Simulation summary

| formula | symmetry | case | functional | remark | work function φ [eV] |
|---|---|---|---|---|---|
| Tl3Sr | Pm-3m | (1 1 1) surface plane, d_slab = 16.9 Å | r2SCAN+SOC | doubtful: the cells may differ in a second way, such as a distortion that only some of them made, so their differences needn't come from the stated change | 3.24 |